First-principles data

the surface reaction AlHCl_ads → AlCl_ads + H_ads on single-crystal Ru(0001) was studied in RPBE//rev-vdW-DF2 (remark: this method puts whole depositions too far uphill), where its reaction energy (each species adsorbed separately) equals -0.05 eV.
The reaction Si-H* + SiH3Me → Si-SiH2Me* + H2 (SiH3Me = methylsilane) on H-terminated Si(110) (one H per top-layer Si atom) (surface cell area 1.25 nm²) was studied in r²SCAN+rVV10 (remark: not checked against measurements), where its reaction energy (from the separated reactants to the adsorbed products) equals -0.07 eV, its reaction energy (from the separated reactants to the separated products) equals -0.04 eV and its desorption energy of the gaseous product equals 0.03 eV.
Within RPBE//rev-vdW-DF2, the reaction (EtCp)* + O* → cyclo[C(CHCH3)CHCHCHCH]* + OH* on Ni(111) (remark: not checked against measurements) is found to have a reaction energy (each species adsorbed separately) of 0.22 eV.
Within RPBE//rev-vdW-DF2, the reaction cyclo[CH(CH3)CH2CH2CH2CH2]* → cyclo[C(CH3)CH2CH2CH2CH2]* + H* on Pt(111) (remark: not checked against measurements) is found to have a reaction energy (each species adsorbed separately) of 0.44 eV.
the surface reaction NHNH_ads → NHN_ads + H_ads on single-crystal W(110) was studied in RPBE//rev-vdW-DF2 (remark: not checked against measurements), where its reaction energy (each species adsorbed separately) equals -0.48 eV.
the step in which adsorbed Ti(NH)I3 and adsorbed H react to give adsorbed Ti(NH)I2 and adsorbed HI on N/Ti-terminated TiN(100) was studied in RPBE//rev-vdW-DF2 (remark: this method puts whole depositions too far uphill), where its reaction energy (each species adsorbed separately) equals 1.32 eV.
The reaction Si-O + NH3 → Si-NH2 + H-O of one molecule with one Si-O bond in Si2N2O (amorphous) (lowest-lying among such bonds considered) was studied in rev-vdW-DF2 on r²SCAN+rVV10 geometries (remark: the same calculation in r2SCAN+rVV10 missed its lab check on reaction energies; a learned potential made the glass; the attacked bond doesn't fully break), where its reaction energy (from the free gas and the empty glass, negative if favourable) equals -0.24 eV.
CH3CH(CH3)NCH(ads) → CH3C(CH3)NCH(ads) + H(ads) on Si-terminated CoSi2(111) was studied in RPBE//rev-vdW-DF2 (remark: not checked against measurements), where its reaction energy (each species adsorbed separately) equals 0.35 eV.
The reaction Si-N + HF → Si-F + H-N of one molecule with one Si-N bond in amorphous Si4O5N2 (at one 1.73 Å bond picked as typical, with the attacked Si bonded to 2 O and 2 N, and the leaving N to 3 Si at angles of 131° and 131° to the bond) was studied in PBE0-D3(BJ) on r²SCAN+rVV10 geometries (remark: the same calculation in r2SCAN+rVV10 missed its lab check on reaction energies; a learned potential made the glass; the attacked bond doesn't fully break), where its reaction energy (from the free gas and the empty glass, negative if favourable) equals -0.18 eV.
Within HSE06-D3(BJ)//r²SCAN+rVV10, the reaction O-H* + HfCp(NMe2)3 → O-Hf(C5H5)(NMe2)2* + HNMe2 (HfCp(NMe2)3 = (cyclopentadienyl)tris(dimethylamido)hafnium) at a full inhibitor layer of pyrrole (bound by pyrrole + OH* → C4H4N* + H2O; 3.3 per nm²), less one molecule per cell, on amorphous HfO2 with 6.7 OH per nm² (1.19 nm² cell) (remark: not checked against measurements; a spectator ligand has slipped on or left its metal; one patch of a glass that a learned potential made) is found to have a reaction energy (from the separated reactants to the adsorbed products) of -0.59 eV.
The reaction SnH3* → SnH* + H2(g) (elimination from an adsorbed fragment; the group's H leaves with one of its own H atoms) at two bonded surface atoms (Ge-SnH3 and Ge-H) on otherwise H-covered Si(110) (1.25 nm² cell) was studied in rev-vdW-DF2//r²SCAN+rVV10 (remark: not checked against measurements; the surface rearranged as it relaxed), where its reaction energy (to the separated products) equals 0.31 eV, its reaction energy (to the adsorbed products, before desorption) equals 0.26 eV and its desorption energy of the gaseous product equals 0.05 eV.
Within RPBE//rev-vdW-DF2, the step in which adsorbed MoCl5 and adsorbed Al react to give adsorbed MoCl4 and adsorbed AlCl on Mo(110) (remark: this method puts whole depositions too far uphill) is found to have a reaction energy (each species adsorbed separately) of -1.41 eV.